Simulation summary

Within r2SCAN, against HSE06's band edges, an In-for-Sn substitution in La$_{3}$SnO$_{6}$ (R$\bar{3}$) is found to have a defect donor level below the conduction band edge of 1.51 eV, an acceptor CTL w.r.t. VBM of 1.80 eV and a deepest defect transition level, from the nearer of the VBM and CBM of 1.51 eV.
W on Nb's site in CaNbO4 (P-1) was studied in r2SCAN, against HSE06's band edges, where its defect donor level below the conduction band edge equals 3.07 eV, its acceptor CTL w.r.t. VBM equals 1.63 eV and its deepest defect transition level, from the nearer of the VBM and CBM equals 2.30 eV.
A F-on-S substitution in Rb2US4 (I4/mmm, #139) was studied in r2SCAN+rVV10, against HSE06's band edges, where its defect donor level below the conduction band edge equals 0.75 eV, its acceptor CTL w.r.t. VBM equals 1.30 eV and its deepest defect transition level, from the nearer of the VBM and CBM equals 0.62 eV.
Within r2SCAN, against HSE06's band edges, interstitial Co in Ca4GeN4 (P21/c) is found to have a defect donor level below the conduction band edge of 0.22 eV and a deepest defect transition level, from the nearer of the VBM and CBM of 0.78 eV.
A Li interstitial defect in CuHg$_{2}$BSe$_{4}$ (I$\bar{4}$) was studied in a hydrogen-like model (on r2SCAN's band mass) (remark: a hydrogen-like estimate), where its defect donor level below the conduction band edge equals 0.00 eV and its deepest defect transition level, from the nearer of the VBM and CBM equals 0.00 eV.
Within r2SCAN, against HSE06's band edges, a Si-for-S substitution in Cd$_{4}$OS$_{3}$ (Pmn2$_{1}$) is found to have a defect donor level below the conduction band edge of 0.19 eV and a deepest defect transition level, from the nearer of the VBM and CBM of 0.59 eV.
A P-for-S substitution in KYS$_{2}$ (R$\bar{3}$m) was studied in r2SCAN+rVV10, against HSE06's band edges, where its defect donor level below the conduction band edge equals 2.50 eV, its acceptor CTL w.r.t. VBM equals 1.34 eV and its deepest defect transition level, from the nearer of the VBM and CBM equals 1.34 eV.
Interstitial P in Lu2O2(O2) (C2/m) was studied in r2SCAN, against HSE06's band edges, where its defect donor level below the conduction band edge equals 3.74 eV, its acceptor CTL w.r.t. VBM equals 2.18 eV and its deepest defect transition level, from the nearer of the VBM and CBM equals 2.64 eV.
Within r2SCAN, against HSE06's band edges, Cr on Al's site in GaAl2P3 (Cc) is found to have a defect donor level below the conduction band edge of 1.41 eV, an acceptor CTL w.r.t. VBM of 1.45 eV and a deepest defect transition level, from the nearer of the VBM and CBM of 0.88 eV.
B on Si's site in tetragonal SiS2 (I-42d) was studied in r2SCAN, against HSE06's band edges, where its defect donor level below the conduction band edge equals 3.26 eV.
Within r2SCAN, against HSE06's band edges, Ir on Ti's site in LiNbO3-type ZnTiO3 (R3c) is found to have a defect donor level below the conduction band edge of 2.59 eV, an acceptor CTL w.r.t. VBM of 2.47 eV and a deepest defect transition level, from the nearer of the VBM and CBM of 2.10 eV.
A P-for-S substitution in BaNd$_{2}$S$_{4}$ (I$\bar{4}$2d) was studied in r2SCAN+rVV10, against HSE06's band edges (remark: 4f levels left out), where its defect donor level below the conduction band edge equals 1.39 eV, its dopant acceptor ionization energy E$_{A}$ − E$_{V}$ equals 1.37 eV and its deepest defect transition level, from the nearer of the VBM and CBM equals 1.37 eV.